PBE0-D3(BJ)//ωB97X-D3(BJ) predicts that gaseous Mo(NCMe)2 (name: bis(acetonitrile)molybdenum) (remark: the singlet is spin-contaminated, so the true gap is probably about twice this) has a ΔE_elec(singlet − triplet) of 0.33 eV.

ωB97M-V//ωB97X-D3(BJ) predicts that gaseous NiH(dmamp) (name: (1-dimethylamino-2-methyl-2-propoxo)hydridonickel) (remark: the singlet is spin-contaminated, so the true gap may differ much) has a ΔE_elec(singlet − triplet) of 0.35 eV.

B2GP-PLYP-D3(BJ)//ωB97X-D3(BJ) predicts that gaseous MnCp(CO)(PF3) (name: carbonyl(cyclopentadienyl)(trifluorophosphine)manganese) (remark: a ground state's spin is unsure; spin-contaminated) has a ΔE_elec(singlet − triplet) of -0.20 eV.

B2GP-PLYP-D3(BJ)//ωB97X-D3(BJ) predicts that gaseous VH(NHMe)3⁻ (triplet, anion of: hydridotris(methylamido)vanadium) (remark: the singlet is spin-contaminated, so the true gap is probably about twice this) has a ΔE_elec(singlet − triplet) of 0.55 eV.

r2SCAN-D4//ωB97X-D3(BJ) gives gaseous Co(EtCp)F⁺ (triplet, cation of: (ethylcyclopentadienyl)fluorocobalt) (remark: a ground state's spin is unsure) a ΔE_elec(singlet − triplet) of -0.29 eV and a ΔE_elec (quintet − triplet) of 0.09 eV.